Formula  Space group  Functional  Real part of the relative permittivity at 633 nm  Dielectric loss factor ε″ at 633 nm wavelength
MnAgOSe  #129  DFT (r2SCAN)  3.4  0.33
Co2B (dicobalt boride)  #140  DFT (r2SCAN)  -1.2  22
Sr2NiCu3Si2  P3m1  DFT (r2SCAN)  -3.8  9.4
Sr2LaRh9  R-3m  DFT (r2SCAN)  -11  28
Zn2Ir2LaB  #123  DFT (r2SCAN)  4.9  15
Ga4Ru3Ni  #47  DFT (r2SCAN)  2.1  15
IrNi2Mn  #119  DFT (r2SCAN)  -0.16  36
FeMoV6  #65  DFT (r2SCAN)  -4.2  28
Zr8Sc  #139  DFT (r2SCAN)  -5.6  17
Zr8O2N  #164  DFT (r2SCAN)  0.69  21
Sc2CoNi  Fm-3m  DFT (r2SCAN)  -0.47  13
Zn6CuNi5  #65  DFT (r2SCAN)  -7.4  11
La5SbS4  #71  r2SCAN+rVV10  0.88  3.0
Ir4ZrY3  #123  DFT (r2SCAN)  -6.6  13
ScCoSn3  Cmmm  DFT (r2SCAN)  6.1  23
In2Ru3Nb2  #166  DFT (r2SCAN)  14  21
Au5Cu2Pt  #55  DFT (r2SCAN)  -10  14
Pd2CaSbH  #63  DFT (r2SCAN)  2.3  8.5
CaYSb  I4/mmm  r2SCAN+rVV10  6.7  5.7
Ni5Y2B4  #12  DFT (r2SCAN)  -3.1  15
Eu2NaSe3  #71  r2SCAN+rVV10  6.2  1.6
SrY3Zn4  P4/mmm  DFT (r2SCAN)  0.51  17
Sc5RuAl4  P4/mmm  DFT (r2SCAN)  2.3  30
Pt5InP  P4/mmm  DFT (r2SCAN)  1.6  28